Task: estimate the HSE06-D3(BJ)//r2SCAN+rVV10 result for the reaction Ru(EtCp)* + H2 → RuH(EtCp)* + H* (with that H on an atom that held the fragment) on β-Si3N4(0001) with 6.0 OH and 6.0 NH per nm², carrying the product of O-H* + Ru(EtCp)2 → O-Ru(EtCp)* + EtCpH (in-plane cell area 1.50 nm²) (remark: not checked against measurements; includes a rearrangement of the surface; the slab has a lower form).
Answer: activation barrier (from the adsorbed state) 1.02 eV

Task: estimate the RPBE//r2SCAN+rVV10 result for the reaction NH3(g) → NH2* + H* (dissociative adsorption) at two neighbouring top atoms (bare C and bare C) on 4H-SiC(000-1) that is otherwise covered with H (in-plane supercell area 0.98 nm²) (remark: r2SCAN+rVV10 missed its lab check on barriers; a spin crossing wasn't calculated).
Answer: activation barrier (from the adsorbed state) 0.02 eV, transition-state energy (relative to the separated reactants) -0.56 eV and reverse barrier 1.91 eV

Task: estimate the ωB97M-V//r2SCAN+rVV10 result for the reaction O-WF5* + H2O → O-WF4(OH)* + HF (co-reactant's ligand exchange; following O-H* + WF6 → O-WF5* + HF; the grafted W is bonded to one O of the surface) on α-cristobalite SiO2(101) with 4.9 single silanols per nm² (1.63 nm² cell) (remark: r2SCAN+rVV10 missed its lab check on barriers).
Answer: activation barrier (from the adsorbed state) 0.86 eV, transition-state energy (relative to the separated reactants) 0.19 eV, reverse barrier (from the adsorbed products) 0.01 eV and overall barrier (largest rise from any state to a later one, desorption included) 0.86 eV

Q: What does r2SCAN+rVV10 give for the reaction SiH4(g) → SiH3* + H* (dissociative adsorption) at the two atoms of one dimer (bare Si and bare Si) on clean Si(001)-(2×1) with a subsurface As atom under the reaction site (in-plane supercell area 2.36 nm²) (remark: this method missed its lab check on barriers)?
A: The activation barrier (from the adsorbed state) is 0.34 eV, the transition-state energy (relative to the separated reactants) is -0.04 eV, the reverse barrier is 2.04 eV and the overall barrier (largest rise from any state to a later one) is 0.34 eV.

Q: What does r2SCAN+rVV10 give for the reaction SiH2Cl2(g) → SiH2Cl* + Cl* (dissociative adsorption) at two top atoms that surface each other across a trough (bare Si and bare Si) on otherwise H-covered Si(110) (1.25 nm² cell) (remark: this method missed its lab check on barriers; a lower path may exist)?
A: The activation barrier (from the adsorbed state) is 0.40 eV, the transition-state energy (relative to the separated reactants) is 0.10 eV, the reverse barrier is 2.42 eV and the overall barrier (largest rise from any state to a later one) is 0.40 eV.

Q: What does rev-vdW-DF2//r2SCAN+rVV10 give for the reaction aniline → NHPh* + H* (by N-H scission, with the H going to the surface's O) on Ru(0001) + (2×2)-O_hcp at θ = 1/4 (in-plane cell area 1.01 nm²) (remark: r2SCAN+rVV10 missed its lab check on barriers; the saddle may be that of another motion)?
A: The activation barrier (from the adsorbed state) is 0.91 eV and the transition-state energy (relative to the separated reactants) is -0.64 eV.

Q: What does r2SCAN+rVV10 give for the reaction SiMe2(C2H4CF3)(NMe2) → SiMe2(C2H4CF3)* + NMe2* (SiMe2(C2H4CF3)(NMe2) = (dimethylamino)dimethyl(3,3,3-trifluoropropyl)silane) on a-Al₂O₃ (7.2 OH/nm²) (in-plane cell area 1.11 nm²) (remark: this method missed its lab check on barriers; crowded by its periodic images; one patch of a glass that a learned potential made; other bonds change too; the slab has a lower form)?
A: The activation barrier (from the adsorbed state) is 1.52 eV and the transition-state energy (relative to the separated reactants) is 0.08 eV.

Q: What does HSE06-D3(BJ)//r2SCAN+rVV10 give for the etch step (*Cl)2(*O)(*OH)TiCl2 → the surface without it + TiCl4(g) (TiCl4 leaving; once the site has reacted with 4 HCl) on adsorbate-free anatase TiO₂(101) (1.16 nm² slab cell) (remark: not checked against measurements; the saddle covers only part of the step; the saddle may be that of another motion)?
A: The activation barrier is 1.33 eV, the reverse barrier (from the adsorbed products) is 0.08 eV and the overall barrier (largest rise from any state to a later one, desorption included) is 2.11 eV.

Q: What does HSE06-D3(BJ)//r2SCAN+rVV10 give for the etch step (*Ge)SiH2F + H2O(g) → *GeH + SiH2F(OH)(g) (H2O breaking the last Si-Ge back bond) on Ge(111) surface with each topmost Ge atom bonded to one H atom (A_cell = 1.25 nm²) (remark: r2SCAN+rVV10 missed its lab check on barriers)?
A: The activation barrier (from the adsorbed state) is 1.09 eV, the transition-state energy (relative to the separated reactants) is 0.83 eV, the reverse barrier (from the adsorbed products) is 1.63 eV and the overall barrier (largest rise from any state to a later one, desorption included) is 1.09 eV.

Task: estimate the ωB97M-V//r2SCAN+rVV10 result for the reaction Si-H* + SiH2Cl2 → Si-Cl* + SiH3Cl on Si₀.₅Ge₀.₅(100)-2×1 surface with one hydrogen atom bonded to each end of every dimer (in-plane cell area 1.22 nm²) (remark: r2SCAN+rVV10 missed its lab check on barriers; one random arrangement of the alloy).
Answer: activation barrier (from the adsorbed state) 1.58 eV and transition-state energy (relative to the separated reactants) 1.20 eV

Q: What does r2SCAN+rVV10 give for the ligand transfer F* + BCl3 → Cl* + BFCl2, which hands Cl to a top Sn atom (originally bonded to 6 F) on (001) SnF₄ surface (1.65 nm² slab cell) (remark: this method missed its lab check on barriers)?
A: The activation barrier (from the adsorbed state) is 0.48 eV, the transition-state energy (relative to the separated reactants) is 0.17 eV, the reverse barrier (from the adsorbed products) is 1.42 eV and the overall barrier (largest rise from any state to a later one, desorption included) is 0.48 eV.

Task: estimate the HSE06-D3(BJ)//r2SCAN+rVV10 result for the reaction Ga (adatom) + Al (top layer) → Ga (top layer) + Al (adatom) (an adatom's exchange into the top layer) on clean AlAs(110) surface (in-plane supercell area 1.36 nm²) (remark: not checked against measurements).
Answer: activation barrier 1.48 eV and reverse barrier 0.86 eV

Q: What does ωB97M-V//r2SCAN+rVV10 give for the reaction C4H10O3P* + H* → BuPO3H2 at a full inhibitor layer of butylphosphonic acid (bound by BuPO3H2 + OH* → PC4H10O3* + H2O; 3.3 per nm²) on a-HfO₂ (6.7 OH/nm²) (in-plane cell area 1.19 nm²) (remark: r2SCAN+rVV10 missed its lab check on layers' densities and losses; an unconfirmed saddle; one patch of a glass that a learned potential made; other bonds change too)?
A: The activation barrier is 0.87 eV.

Q: What does r2SCAN+rVV10 give for the reaction C2H5* + H* → C2H6(g) (recombinative desorption) at two bonded surface atoms (Ga-C2H5 and N-H) on otherwise clean GaN(10-10) surface (in-plane supercell area 1.32 nm²) (remark: this method missed its lab check on barriers)?
A: The activation barrier is 2.39 eV and the reverse barrier (from the adsorbed products) is 1.06 eV.

Task: estimate the PBE0-D3(BJ) on r2SCAN+rVV10 geometries result for the reaction Si-O + HF → Si-F + H-O of one molecule with one Si-O bond in Al₂SiO₅ in the amorphous state (at the bond giving the lowest saddle point located) (remark: barely checked against measurements; a learned potential made the glass; probably about 0.2 eV too low, to judge by coupled cluster on molecules; the search is unsure in glasses with a metal; the molecule may have easier ways to react; the attacked bond doesn't fully break).
Answer: activation barrier (from the molecule's lowest state beside the bond) 0.12 eV